DFT results

Q: What does r2SCAN+rVV10 give for LiBaP (space group P63/mmc)?
A: The rms displacement along one axis at 298 K (Li) is 0.133 Å, the rms displacement along one axis at 298 K (Ba) is 0.106 Å and the rms displacement along one axis at 298 K (P) is 0.100 Å.